Computed values

The (0001) surface of FeTa3S6 (P6322) was studied in r²SCAN, where its surface energy σ equals 0.60 J m-2.
Within r2SCAN+rVV10, In₂Ca (101̄3) (P6₃/mmc, #194) is found to have a surface energy σ of 0.98 J m-2.
Within r²SCAN, the (10-12) surface of ZnTiN2 (P3m1) is found to have a surface energy σ of 1.40 J m-2.
Mo₂Ti₂C₃ (311̄) (C2/m, #12) was studied in GGA-PBEsol, where its surface energy σ equals 2.17 J m-2.
PtK₂As₂ (010) (Cmcm, #63) was studied in r²SCAN, where its surface energy σ equals 0.26 J m-2.
Within r²SCAN, Hf₂ScSb (010) (Cmcm, #63) is found to have a surface energy σ of 0.93 J m-2.
Ga₃Fe₂Mn₄ (112̄0) (P3̄m1, #164) was studied in r²SCAN, where its surface energy σ equals 1.46 J m-2.
Nd₅AsSe₄ (103) (Immm, #71) was studied in r²SCAN, where its surface energy σ equals 0.75 J m-2.